At the DD-PBE0 on HSE06 geometries level, Rh replacing Al (RhAl) in α-aluminum oxide (charge -3, spin 1/2, about C1 symmetry, nucleus: Al with 6 O at 1.77 to 2.04 Å, 3.02 Å from the atom with the most spin) (remark: this charge is never the stable one; the isotropic part lacks core polarization) shows an isotropic ²⁷Al hyperfine coupling a of 5.94 MHz and an axial ²⁷Al hyperfine coupling b (A∥ = a + 2b) of 0.79 MHz.
According to DD-PBE0 on HSE06 geometries, a Be–Ti defect pair (BeAl–TiAl) in aluminum nitride (charge -1, spin 1/2, about Cs symmetry, nucleus: Al with 4 N at 1.88 to 1.90 Å, 2.94 Å from the atom with the most spin, mean of 2 alike) (remark: the isotropic part lacks core polarization) has an isotropic ²⁷Al hyperfine coupling a of 14.1 MHz and an axial ²⁷Al hyperfine coupling b (A∥ = a + 2b) of 0.61 MHz.